First-principles data

bond-breaking step that turns adsorbed PF3 into adsorbed PF2 plus fluorine adatom on Co/Si-terminated CoSi(100) by harmonic transition-state theory on RPBE//rev-vdW-DF2 => base-10 logarithm of the forward reaction rate constant in s⁻¹ at 200 °C 3.2, base-10 logarithm of the forward reaction rate constant in s⁻¹ at 300 °C 4.8, base-10 logarithm of the forward reaction rate constant in s⁻¹ at 400 °C 6.0, log₁₀(k_−1/s⁻¹), reverse step, per site with θ = 1 for each reacting adsorbate, T = 300 °C 7.4, reactive sticking coefficient at 300 °C (log10) -1.2